formula, symmetry, system, method, remark, result
Ni2Si, #62, "Ir in solid solution, rich limits set by the pure elements or spontaneous vacancies, ignoring other compounds", r2SCAN, "not checked against measurements; the whole cell distorts, so it may depend on the cell's size; this route is in doubt", "equilibrium activation energy for diffusion by the interstitial mechanism, relative to its most stable site (Ni-rich limit) 4.89 eV; equilibrium activation energy for diffusion by the interstitial mechanism, relative to its most stable site (Si-rich limit) 5.68 eV"
NbSi2, P6222, "dissolved Os, rich limits set by the pure elements or spontaneous vacancies, ignoring other compounds", PBEsol on r2SCAN geometries, not checked against measurements, "equilibrium activation energy for diffusion by the interstitial mechanism, relative to its most stable site (Nb-rich limit) 3.80 eV; equilibrium activation energy for diffusion by the interstitial mechanism, relative to its most stable site (Si-rich limit) 5.78 eV"